When Fe in an interstitial position (Fe_{i}) in GaN (gallium nitride) (charge +2, spin 2, about Cs symmetry, nucleus: Ga with 4 N at 1.85 to 2.07 Å and 1 Fe at 2.40 Å, 2.4 Å from the atom with the most spin, mean of 2 alike) is calculated with HSE (remark: the isotropic part lacks core polarization), the isotropic ⁶⁹Ga hyperfine coupling a is -20.0 MHz and the axial ⁶⁹Ga hyperfine coupling b (A∥ = a + 2b) is 0.97 MHz. When a gallium–phosphorus divacancy (V_{Ga}–V_{P}) in GaP (gallium phosphide) (charge -1, spin 1/2, about Cs symmetry, nucleus: Ga with 4 P at 2.36 to 2.38 Å, 3.75 Å from the atom with the most spin, mean of 2 alike) is calculated with DD-PBE0 on HSE06 geometries (remark: this charge is never the stable one; the isotropic part lacks core polarization), the isotropic ⁶⁹Ga hyperfine coupling a is 43.5 MHz and the axial ⁶⁹Ga hyperfine coupling b (A∥ = a + 2b) is 2.69 MHz. When the Al-O pair (Al_{Zn}–O_{i}) in InGaZnO4 (IGZO) (space group P2/m) (Ga and Zn ordered in rows, charge 0, spin 1/2, about C1 symmetry, nucleus: Ga with 5 O at 1.82 to 2.18 Å, 1.82 Å from the atom with the most spin) is calculated with PBEsol on HSE06 geometries (remark: this charge is never the stable one; the isotropic part lacks core polarization), the isotropic ⁶⁹Ga hyperfine coupling a is -59.8 MHz and the axial ⁶⁹Ga hyperfine coupling b (A∥ = a + 2b) is 1.40 MHz. When N on O's site in β-Ga2O3 (space group C2/m) (charge 0, spin 1/2, on the O site with 3 Ga at a mean 1.87 Å, about Cs symmetry, nucleus: Ga with 4 O at 1.83 to 1.86 Å, 3.39 Å from the atom with the most spin, mean of 2 alike) is calculated with r2SCAN on HSE06 geometries (remark: the isotropic part lacks core polarization; in a test radical the isotropic part was over 25% off the all-electron value), the isotropic ⁶⁹Ga hyperfine coupling a is -7.79 MHz and the axial ⁶⁹Ga hyperfine coupling b (A∥ = a + 2b) is 0.43 MHz.